At the HSE06 on r2SCAN geometries level, an O atom (bonded to 4 In; 3.13 Å from the defect) at an O vacancy (charge 0; the missing O was bonded to 2 In and 1 Ga; nearest metals In at 1.4 Å, Ga at 1.8 Å, In at 2.9 Å, In at 3.3 Å and Zn at 3.5 Å) in amorphous mixed oxide of indium, gallium and zinc in the atomic proportions 3:1:1 (remark: such values missed their lab check; a learned potential made the glass; includes a lasting rearrangement of the glass) shows a quadrupole coupling C_Q of ¹⁷O of 2.50 MHz. According to LAK on r2SCAN geometries, an O atom (bonded to 3 In and 1 Zn; 3.59 Å from the defect) at an O vacancy holding one H (charge -1; as H on metal; the missing O was bonded to 1 In and 2 Zn; nearest metals Zn at 1.7 Å, Zn at 1.9 Å, In at 2.1 Å, Zn at 3.3 Å and Zn at 3.5 Å) in amorphous indium-zinc oxide (1:1 In:Zn) (remark: such values missed their lab check; a learned potential made the glass; it may ionize in a larger cell; metals trap two of the electrons, and in HSE06 such forms are almost never as stable as charge +1) has a quadrupole coupling C_Q of ¹⁷O of -3.10 MHz.